First-principles data

tetragonal VSr2InO6 [P4/mmm, tetragonal] was studied in TPSS, where its density of states within about 0.2 eV of the Fermi level equals 0.081 states/eV per atom.

Pd5PtGeSi2 [Amm2] was studied in PET-OMat-S (machine-learned potential), where its volume equals 15.0 Å³/atom.